DFT results

Crystal  Space group  Case  Method  Result
CoPt$_2$Ni  Cmmm  Fe replacing Co, 25% Fe  LDA (VWN)  N(E) within ~0.4 eV of E$_F$ 1.308 states/eV per atom; spin polarization P close to the Fermi level -36.40 %; total spin moment m$_s$ of the cell 13.88 μ_B; maximum spin magnetic moment on a single atom 2.930 μ_B
Ru$_2$GeSi  -  (100) thin film, about 10 Å thick, with Sn for the outermost Ge  HSEsol  calculated band-gap energy 0.00 eV
wurtzite SiGe(10$\bar{1}$0) slab  P6$_3$mc  16.9 Å film, hydrogen-capped  LDA  ionization energy 4.36 eV
SnGe$_3$  Cm  -  GFN1-xTB (tight binding)  V/N 26.2 Å^3/atom